Compound, Symmetry, Case, Functional, Remark, Result
ordered W0.5Mo0.5Se0.5Te1.5, "P3m1, #156", +1.2% (0001) biaxial strain, rev-vdW-DF2, -, E_strain 3.179 meV atom⁻¹; average in-plane stress (tensile positive) 1.872 GPa
ilmenite-type SnCdO3, -, uniaxial strain ε = +3% along [0001], PET-OMat-S (machine-learned potential), -, "E_strain 4.713 meV atom⁻¹; uniaxial stress (+ tensile, − compressive) 3.746 GPa"
Ge2N2O, "Cmc21, #36", "biaxially strained by +1.5% in the (001) plane, cell otherwise fixed", PBE, -, E_strain 3.442 meV atom⁻¹; average in-plane stress (tensile positive) 3.000 GPa
Ni3Fe3Si2, "Pmmm, #47", -2% (100) biaxial strain, MACE-MPA-0 (machine-learned potential), -, E_strain 3.453 meV atom⁻¹; average in-plane stress (tensile positive) -2.546 GPa
Cu2AgPt, "R-3m, #166", uniaxial strain ε = +0.8% along [0001], EAM (force field), -, "E_strain 0.471 meV atom⁻¹; uniaxial stress (+ tensile, − compressive) 1.364 GPa"
ordered Rb0.5K0.5AsF6, "P-1, #2", -1.6% (001) biaxial strain, MACE-MPA-0 (machine-learned potential), -, E_strain 0.559 meV atom⁻¹; average in-plane stress (tensile positive) -0.376 GPa
thortveitite (Sc2Si2O7), -, -2% (001) biaxial strain, PET-OMat-S+D3(BJ) (machine-learned potential), -, E_strain 6.774 meV atom⁻¹; average in-plane stress (tensile positive) -4.795 GPa
Sr2CrReO6, Fm-3m, -1.2% biaxial strain in the (110) plane, SevenNet-0 (machine-learned potential), -, E_strain 1.794 meV atom⁻¹; average in-plane stress (tensile positive) -2.117 GPa
Sn4S5Te2Se, -, "sheet, +1% biaxial strain in its plane", MACE-MPA-0 (machine-learned potential), -, "E_strain 1.906 meV atom⁻¹; average in-plane stress σ2D (+ tensile, − compressive) 0.705 N/m"
Si3GeSn2, Imm2, "+1.5% biaxial strain in the (001) plane, other dimensions held", PBEsol, -, E_strain 5.022 meV atom⁻¹; average in-plane stress (tensile positive) 2.162 GPa
ordered In0.75Ga0.25P, "Pmm2, #25", +1.5% (001) biaxial strain, PET-MAD-S 1.6 (machine-learned potential), -, E_strain 3.072 meV atom⁻¹; average in-plane stress (tensile positive) 1.335 GPa
Al2CS, R3m, "-3.6% biaxial strain in the (0001) plane, other dimensions held", MACE-MPA-0 (machine-learned potential), -, E_strain 43.53 meV atom⁻¹; average in-plane stress (tensile positive) -13.74 GPa
Cu3Mn, "Cmmm, #65", uniaxial strain ε = -0.75% along [010], SevenNet-0 (machine-learned potential), not the ground state, "E_strain 0.040 meV atom⁻¹; uniaxial stress (+ tensile, − compressive) -0.123 GPa"
NiPtCoMn, "Pmmm, #47", +4.5% (001) biaxial strain, LDA, doubtful, E_strain 46.72 meV atom⁻¹; average in-plane stress (tensile positive) 13.10 GPa
corundum-type Ta2Mg4O9, -, "biaxially strained by +3% in the (11-20) plane, cell otherwise fixed", PET-OMat-S (machine-learned potential), -, E_strain 19.47 meV atom⁻¹; average in-plane stress (tensile positive) 8.744 GPa
Zr6FeTe2, P-62m, -1.5% biaxial strain in the (0001) plane, PET-OMat-S (machine-learned potential), -, E_strain 3.258 meV atom⁻¹; average in-plane stress (tensile positive) -1.712 GPa